Simulation summary

formula, space group, functional, remark, result
rutile SnO2, -, PBEsol, -, lowest ω_opt(Γ) (< 0 if imaginary) 103.7 1/cm
MoTlOCl4, C2, HSE06, -, theoretical band gap 1.75 eV
monoclinic SrPbHgO2ICl, #8, HISS+SOC, -, electron effective mass 0.72 mₑ
tetragonal intermetallic Zr2MoCu, #123, r²SCAN, without LO-TO splitting, maximum zone-center phonon frequency (no LO-TO splitting) 228 1/cm